- Ga_As near the Al2O3/In0.5Ga0.5As(001) heterointerface on the cation-terminated face, (2 Ga, 2 In)-coordinated site in In0.5Ga0.5As, d = 0.7 Å from interface 2, lower cation-terminated (001) face in contact with Al2O3: r²SCAN (remark: one site in one model; one charge is only metastable; includes a wider rearrangement of the stack; not converged with the cell's size; its depth differs with its charge; the same calculation in HSE06 missed its lab check) (0/-1) charge transition level above the VBM of In0.5Ga0.5As 0.81 eV, (0/-2) charge transition level above the VBM of In0.5Ga0.5As 0.68 eV
- single indium vacancy near the interface of fully strained In0.5Ga0.5As on (001)-oriented InP, InP side of interface 1, d = 0.8 Å, NN = 2 As + 2 P: TASK (remark: one site in one model; a metastable level in HSE06; a broken-symmetry spin state; the same calculation in HSE06 missed its lab check) (-1/-2) charge transition level above the VBM of In0.5Ga0.5As 0.12 eV